reidite (ZrSiO4) (space group I41/a), +1.6% biaxial strain in the (001) plane by PET-OMAD-S+D3(BJ) (machine-learned potential) → strain energy 7.407 meV/atom, average in-plane stress (tensile positive) 7.574 GPa
ordered Si0.25Ge0.75 (space group R3m, no. 160), +3% biaxial strain parallel to (0001), zero out-of-plane strain by Tersoff (force field) → strain energy 23.77 meV/atom, average in-plane stress (tensile positive) 5.416 GPa